DFT results

Formula  Symmetry  Method  Computed fundamental gap from G0W0 without electron–hole interaction [eV]
rhombohedral BaPdO2  R-3  G0W0@r2SCAN, before the exciton  3.07
Rb3K(BF4)4  P-4m2  G0W0@r2SCAN, before the exciton  13.29
Ba2ZnPdO4  C2/c  G0W0@r2SCAN, before the exciton  2.69
GaAlS3  Cc  G0W0@r2SCAN, before the exciton  3.99
trigonal SrMgSi2F12  P-3  G0W0@r2SCAN, before the exciton  13.18
monoclinic SrB4O7  C2  G0W0@r2SCAN, before the exciton  10.68
trigonal Rb3YNb2O8  P-3m1  G0W0@r2SCAN, before the exciton  6.89
triclinic Zn7Be5Si6O24  P1  G0W0@r2SCAN, before the exciton  6.90
monoclinic As2O3  Cc  G0W0@r2SCAN, before the exciton  6.32
monoclinic La4SbO4I  C2/m  G0W0@r2SCAN, before the exciton  1.14